Crystal, Space group, System, Functional, Remark, ⁷⁵As isotropic hyperfine coupling constant a_iso [MHz], ⁷⁵As anisotropic hyperfine constant b (A∥ = a + 2b) [MHz]
zinc-blende GaAs, F-43m, "Pt on Ga's site, charge -2, spin 1/2, about Cs symmetry, nucleus: As with 4 Ga at 2.45 to 2.48 Å, 6.26 Å from the atom with the most spin, mean of 2 alike", HSE06, the isotropic part lacks core polarization; in a test radical the isotropic part was over 25% off the all-electron value, 49.3, 7.77